DFT results

Crystal; Symmetry; Theory; K0 [GPa]
tetragonal Hf2NbIn; P4/mmm; MACE-MPA-0 (machine-learned potential); 112
hexagonal Ti6Zn2As; P-62m; PBEsol; 132